amorphous Ru80P20 (a-Ru80P20) (melt-and-quench method) was studied in DFT (PBEsol) (remark: a learned potential made the glass), where its shortest P–P distance equals 2.58 Å, its shortest P–Ru distance equals 2.18 Å and its shortest Ru–Ru distance equals 2.40 Å.
Within DFT (PBEsol), P randomly substituted for Si in orthorhombic TiSi2 (space group Fddd, No. 70) (concentration 18% on the silicon sublattice, 11.9 per 100 sites overall) is found to have a shortest P–P distance of 2.50 Å, a shortest P–Ti distance of 2.45 Å, a shortest P–Si distance of 2.42 Å, a shortest Ti–Ti distance of 2.99 Å, a shortest Ti–Si distance of 2.49 Å and a shortest Si–Si distance of 2.45 Å.
P randomly substituted for Mo in cubic Mo (space group Im-3m, No. 229) (c = 12.0/100 per lattice site) was studied in DFT (PBEsol), where its shortest P–P distance equals 2.65 Å, its shortest P–Mo distance equals 2.38 Å and its shortest Mo–Mo distance equals 2.52 Å.
amorphous Ir65P35 (a-Ir65P35) (melt-and-quench method) was studied in DFT (PBEsol) (remark: a learned potential made the glass), where its shortest P–P distance equals 2.17 Å, its shortest P–Ir distance equals 2.20 Å and its shortest Ir–Ir distance equals 2.55 Å.